At the r²SCAN ΔSCF on r²SCAN+rVV10 geometries level, a surface Ir atom (bonded to H and 9 Ir; 1.2 Å below the adsorbate-free surface's top heavy atom; one of 3 alike) beside intact adsorbed AlEt3 on Ir(111)-(2×2)-O (θ = 1/4, fcc sites) (areal coverage of 0.98 per square nanometer) (remark: its lab check passed, but had no case like this; at best metastable, as a reacted form is lower) shows a BE(Ir 4f7/2) relative to the Fermi edge with single-line experimental calibration of 60.25 eV, a XPS chemical shift of Ir 4f7/2 from the substrate component of -0.56 eV, a ΔBE_initial(Ir 4f7/2) vs. substrate peak of -0.56 eV and an Ir 4f7/2 XPS shift due to final-state effects, measured from the substrate's own peak of 0.00 eV.